{"formula": "gaseous OsCl3⁻", "case": "quintet, anion of: osmium trichloride", "xc": "PBE0-D3(BJ)//ωB97X-D3(BJ)", "electronic energy of the triplet relative to the quintet [eV]": 0.39}
{"formula": "fcc Cu(111) / AlAu2-terminated P21/m AuAl(101) junction", "case": "written bottom/top, 11:2 surface unit cells matched, mismatch strain up to 2.1%, each crystal twisted by 7° from the previous one (close-packed rows)", "xc": "PBEsol + Landauer transport", "remark": "the same calculation in r2SCAN missed its lab check on sharp joins of pure metals; an idealized interface", "specific resistance [fΩ m²]": 0.904, "mean electron reflection probability (incident from the lower Cu) [%]": 59.2, "mean electron reflection probability (incident from the upper AuAl) [%]": 23.1, "Landauer conductance per area [×10¹⁵ S/m²]": 0.4553}
{"formula": "bare tungsten(110)", "case": "reaction Mo(NtBu)2(NMe2)2 → Mo(NtBu)(NMe2)2* + NtBu* (Mo(NtBu)2(NMe2)2 = bis(tert-butylimido)bis(dimethylamido)molybdenum) at a full inhibitor layer of trimethoxy(propyl)silane (bound by Si(nPr)(OMe)3 → SiC5H13O2* + CH2O* + ½ H2; 2.0 per nm²), less one molecule per cell,, A = 1.48 nm² per cell", "xc": "optB88-vdW//r²SCAN+rVV10", "remark": "not checked against measurements; the reference layer relaxed to a lower form", "reaction energy (from the separated reactants to the adsorbed products) [eV]": -1.03}
{"formula": "reaction MoCp2* → Mo(Cp)* + (Cp)* on Mo(110)", "xc": "rev-vdW-DF2", "remark": "this method puts whole depositions too far uphill", "reaction energy (each species adsorbed separately) [eV]": -0.10}
{"formula": "cyclo[C(CH2CH3)(SiH2)CHCHCHCH]/δ-Ni2Si(100), Ni-terminated (axes b < a < c)", "xc": "rev-vdW-DF2", "net Bader charge on the adsorbate [e]": -0.17, "work function change on adsorption (one adsorbate per 1.05 nm²) [eV]": -0.88, "highest harmonic wavenumber of the adsorbate [cm-1]": 3048}
{"formula": "Si-I", "case": "Au–H complex (Au_{Si}–H_{i}), charge 0, spin 1, about Cs symmetry, nucleus: Si with 4 Si at 2.36 to 2.37 Å, 6.01 Å from the atom with the most spin, mean of 2 alike", "xc": "r²SCAN on HSE06 geometries", "remark": "the ground state is unsure", "net spin on the atom (in its Voronoi cell) [electrons]": 0.033}
{"formula": "rhombohedral ZnInGaO4", "sg": "R3m", "case": "As substituting for O (AsO), site 3a, local environment Ga: 1, Zn: 3, mean bond length at the site 1.98 Å", "xc": "r²SCAN", "remark": "this charge state isn't settled", "local moment on the As atom (charge 0, in its PAW sphere) [μB]": 0.31}
{"formula": "wurtzite Al0.67Sc0.33N with B on 4.17% of the cation sites", "case": "stress-free, one quasi-random Al30Sc16B2N48 cell, lowest unconstrained path found for polarization reversal in 48 formula units", "xc": "r²SCAN+rVV10", "remark": "not checked against measurements", "switching barrier [meV per formula unit]": 50.4}
{"formula": "Ir(CH2CHCH2)(CO)3* → Ir(CO)3* + CH2CHCH2* reaction on silicon-terminated IrSi(011) (axes b < a < c)", "xc": "RPBE//rev-vdW-DF2", "remark": "this method puts whole depositions too far uphill", "reaction energy (each species adsorbed separately) [eV]": -1.10}
{"formula": "nitrogen incorporated in place of oxygen in the amorphous Ga2O3 network", "case": "at an O site with original Ga–O bond lengths of 1.86, 1.86 and 1.91 Å, E_F at the CBM, referenced to ½N2 and ½O2", "xc": "HSE06 (relaxed in HSE06)", "remark": "a learned potential made the glass; not checked against measurements, and a related check on crystals missed; one site in one model; includes a lasting rearrangement of the glass", "formation energy (charge +1) [eV]": 5.53}
{"formula": "TiO2 (rutile phase, 8-f.u. supercell, 1 Ti replaced with Ge)", "case": "(110) film, 0% biaxial strain, space group C2/m, ideal rutile axes with a ≤ b", "xc": "GGA-PBEsol", "remark": "the same calculation in r2SCAN+rVV10 missed its lab check; for one orientation of the dopants; r2SCAN+rVV10 missed a lab check of how strain shifts anatase's soft mode; undoped rutile TiO2 comes out much too soft", "soft-mode frequency along a [cm-1]": 67, "soft-mode frequency along b [cm-1]": 67, "soft-mode frequency along c [cm-1]": 96, "soft-mode share of the ionic permittivity along a": 0.34, "soft-mode share of the ionic permittivity along b": 0.34, "soft-mode share of the ionic permittivity along c": 0.57}
{"formula": "LaF3(0001)", "case": "reaction La* + 3 F* + 2 SiBr4(g) → La vacancy + LaFBr2(g) + 2 SiFBr3(g) at a top La atom (originally bonded to 9 F), 1.33 nm² cell", "xc": "r²SCAN+rVV10", "remark": "this method missed its lab check on which materials etch", "overall reaction energy per atom removed [eV]": 5.12}
{"formula": "gas-phase dissociative ionization e⁻ + Sr(allyl)2 → Sr(allyl) + allyl⁺ + 2 e⁻", "xc": "B2GP-PLYP-D3(BJ)//ωB97X-D3(BJ)", "remark": "not checked against measurements", "thermochemical threshold energy at 0 K [eV]": 10.40}
{"formula": "cubic Ir", "sg": "Fm-3m", "case": "(111)[11-2] shear superimposed on a constant hydrostatic tensile stress of 2 GPa, other stress components relaxed, stress and strain relative to the hydrostatic state", "xc": "GGA-PBEsol", "true shear stress (at 1.4% shear strain) [GPa]": 2.93, "true shear stress (at 3.5% shear strain) [GPa]": 7.14, "true shear stress (at 7% shear strain) [GPa]": 13.3, "true shear stress (at 10.5% shear strain) [GPa]": 17.9}
{"formula": "amorphous Al2O3 with 7.2 OH per nm²", "case": "reaction AlMe3 → AlMe2* + Me* (AlMe3 = trimethylaluminium) at a full inhibitor layer of bis(dimethylamino)dimethylsilane (bound by SiMe2(NMe2)2 + H* → SiC4H12N* + C2H7N; 1.8 per nm²), 1.11 nm² cell, gas at 10 Pa", "xc": "transition-state theory on ωB97M-V//r²SCAN+rVV10", "remark": "not checked against measurements; from a constrained structure, not a true saddle; one patch of a glass that a learned potential made; the product can fall back, so it assumes a further step that takes 1 s; the slab has a lower form; the true top may be higher; with estimated vibrations", "log10 of the net rate per site in s⁻¹, ignoring competing reactions (150 °C)": -11.4, "log10 of the net rate per site in s⁻¹, ignoring competing reactions (250 °C)": -9.3, "log10 of the net rate per site in s⁻¹, ignoring competing reactions (350 °C)": -9.9}
{"formula": "an isolated pair of neutral Cl and Tl atoms", "case": "lowest electronic state found, head-on collision, by centre-of-mass energy", "xc": "scalar-relativistic r²SCAN", "remark": "not checked against measurements", "distance of closest approach (at 300 eV) [Å]": 0.858, "distance of closest approach (at 1000 eV) [Å]": 0.620, "distance of closest approach (at 3000 eV) [Å]": 0.4332}
{"formula": "reaction HCl + [In(OH)3(NH2)]⁻ → NH3 + [InCl(OH)3]⁻ in aqueous solution", "case": "pure water as a continuum only, non-dissociated solutes at 1 mol/L", "xc": "DLPNO-CCSD(T)/CBS//B3LYP-D4 plus ωB97M-V/SMD solvation", "remark": "checked against only a few measurements", "Gibbs energy of reaction at 25 °C [kJ/mol]": -142.6}
{"formula": "α-cristobalite SiO2 (101) with silanol number α_OH = 4.9 nm⁻² (single silanols)", "case": "N atom (in C9H17N2Zr; bonded to 2 C and Zr; accepting an H bond from O; one of 2 alike) of the adsorbed product of the step O-H* + ZrCp(NMe2)3 → O-Zr(C5H5)(NMe2)2* + HNMe2, surface coverage 0.61 nm⁻²", "xc": "PBEsol ΔSCF on r²SCAN+rVV10 geometries", "remark": "its lab check passed, but had no case like this; the product may have lower forms", "core-level N 1s binding energy (from the vacuum level of the adsorbate-free surface, calibrated to one measured line) [eV]": 403.64}
{"formula": "MoOCl4 adsorbed at the bare (001) face of β-Mo2N", "case": "adsorbed as the whole molecule, 0.69 per square nanometre", "xc": "vdW-DF2", "remark": "the surface is metastable, as it has a lower form", "shortest bond from adsorbate O to surface Mo [Å]": 2.08}
{"formula": "[PbF2(H2O)](aq)", "case": "distorted trigonal pyramidal, singlet", "xc": "ωB97M-V/SMD//B3LYP-D4 with no outer waters", "Wiberg bond order from Pb to F": 0.44, "Wiberg bond order from Pb to water": 0.23}
{"formula": "Se-site Sn in free-standing 2H-WSe2 single layer", "xc": "rev-vdW-DF2", "remark": "such values missed their lab check", "transition level above valence band (+1/0) [eV]": 0.05, "transition level below conduction band (+1/0) [eV]": 1.55, "transition level relative to the vacuum level (+1/0) [eV]": -5.26, "transition level above valence band (0/-1) [eV]": 1.00, "transition level below conduction band (0/-1) [eV]": 0.60, "transition level relative to the vacuum level (0/-1) [eV]": -4.32}
{"formula": "B-Ta2O5", "case": "Zr substituting for Ta (ZrTa)", "xc": "HSE", "highest stable charge [e]": 1, "lowest stable charge [e]": -1}
{"formula": "amorphous Si-O-C network in which 9% of the atoms are C and none are H (model stoichiometry Si42C10O64)", "case": "reaction Si-O + H2O → Si-OH + H-O of one molecule with one Si-O bond, one site chosen for a low-lying TS, d(Si–O) = 1.67 Å, ∠Si–O–Si = 133°, 4 O on the attacked Si, 2 Si on the leaving O", "xc": "r²SCAN on r²SCAN+rVV10 geometries", "remark": "the same calculation in r2SCAN+rVV10 missed its lab check on reaction energies; the glass is a bond-switching model", "reaction energy (from the free gas and the empty glass, negative if favourable) [eV]": -1.48}
{"formula": "clean (0001) surface of ruthenium", "case": "W atom (in Cl3W; bonded to 3 Cl, and to 4 Ru of the surface) of the adsorbed product of the step WCl4* → WCl3* + Cl* (earlier: WCl5 dissociates at its bond to Cl), surface coverage 0.99 nm⁻²", "xc": "RPBE ΔSCF on r²SCAN+rVV10 geometries", "remark": "its lab check passed, but had no case like this; its calibration, in a metal, may not carry over; the product may have lower forms; less sure for a transition metal in a compound", "core-level W 4f7/2 binding energy (from the Fermi level, calibrated to one measured line) [eV]": 31.95}